Calculated properties

Calculations on a neutral Y monovacancy (next to 3 Ga, 12 Rh and 1 Y) in Y3Rh8Ga in Cm, No. 8 (36-atom cell, μi = μi(pure element)) with HSE (remark: doubtful: it includes the strain energy of another functional's geometry) yield a defect formation energy of 3.1 eV.

Calculations on a neutral Ga vacancy (next to 2 As, 1 P and 1 Sb) in Ga4PAs2Sb in Amm2 (32-atom cell, from the pure elements) with PET-OMat-S (machine-learned potential) yield a defect formation energy of 2.3 eV.

Calculations on a neutral In monovacancy in Sr5Ag2In in Fmmm, No. 69 (32-atom cell, μi = μi(pure element)) with r2SCAN+SOC (remark: doubtful: it includes the strain energy of another functional's geometry) yield a defect formation energy of 1.8 eV.

With r2SCAN+SOC, we obtain for a neutral Te monovacancy (site 2 of 2) in Cd5Se2Te3 in Imm2, No. 44 (30-atom cell, μi = μi(pure element)) (remark: doubtful: it includes the strain energy of another functional's geometry) a defect formation energy of 2.8 eV.

Calculations on a neutral O vacancy (site 2 of 5) in Be2H3BO5 in P1 (33-atom cell, from the pure elements) with LDA (remark: doubtful: it includes the strain energy of another functional's geometry) yield a defect formation energy of 7.6 eV.

With HSE, we obtain for a neutral N monovacancy (site 2 of 2) in ScHf5N6 in C2/m, No. 12 (36-atom cell, μi = μi(pure element)) (remark: doubtful: it includes the strain energy of another functional's geometry) a defect formation energy of 3.4 eV.

With SCAN+rVV10, we obtain for neutral H in an interstitial position in HfSeTe in C2/m, No. 12 (36-atom cell, μi = μi(pure element)) (remark: doubtful: it includes the strain energy of another functional's geometry) a defect formation energy of 1.0 eV.

Calculations on a neutral Ge-on-Cu antisite defect in YCuMnGe2 in I-4m2, No. 119 (25-atom cell, μi = μi(pure element)) with PET-OMat-S (machine-learned potential) yield a defect formation energy of 1.0 eV.